{"compound": "monoclinic ZrO2", "space_group": "P21/c", "system": "Mg on Zr's site next to Ta on Zr's site, charge 0, spin 1/2, about C1 symmetry, nucleus: Zr with 7 O at 2.03 to 2.27 Å, 2.2 Å from the atom with the most spin", "method": "DD-PBE0 on HSE06 geometries", "remark": "this charge is never the stable one", "quadrupole coupling eQVzz/h of ⁹¹Zr [MHz]": 16.9, "net spin on the atom (in its Voronoi cell) [electrons]": -0.012}